First-principles data

tetragonal BaLaFeTaO6 in I-4, no. 82
functional: MACE-MPA-0 (machine-learned potential)
frequency of the lowest Γ-point optical mode (negative values denote imaginary frequencies): -104.5 cm⁻¹

Co2BiSbO6 in R-3, spins ferromagnetic
functional: r²SCAN
lattice parameter a: 5.280 angstrom
cell parameter along the c axis: 16.28 angstrom
calculated density: 6.900 g/cc
⟨d_NN⟩: 2.045 angstrom

InGaS3 in P61, +1% biaxial strain in the (0001) plane
functional: HSE
cell volume per atom: 24.5 Å3/atom

MoCr3Al2C2 in P3m1, -0.5% biaxial strain in the (10-10) plane
functional: HSE
cell volume per atom: 11.2 Å3/atom